Calculated properties

When a 5-layer stack of H-MoTe2 in AbA BcB CaC BcB AbA stacking (sites lettered from the bottom, anions in capitals) is calculated with DFT-LDA (remark: not checked against measurements), the change in average atomic-site electrostatic potential from layer 1 to layer 2 (numbered from the bottom up) is -54.7 mV, the change in average atomic-site electrostatic potential from layer 2 to layer 3 (numbered from the bottom up) is -63.4 mV, the change in average atomic-site electrostatic potential from layer 3 to layer 4 (numbered from the bottom up) is 63.4 mV and the change in average atomic-site electrostatic potential from layer 4 to layer 5 (numbered from the bottom up) is 54.7 mV.
We ran rev-vdW-DF2 with spin-orbit coupling on GaSe 4-layer slab, AbbA/BccB/CbbC/AccA stacking (sites lettered from the bottom, anions in capitals) (remark: not checked against measurements) and found that its change in average atomic-site electrostatic potential from layer 1 to layer 2 (numbered from the bottom up) is -13.3 mV, its change in average atomic-site electrostatic potential from layer 2 to layer 3 (numbered from the bottom up) is 0.0 mV and its change in average atomic-site electrostatic potential from layer 3 to layer 4 (numbered from the bottom up) is 13.3 mV.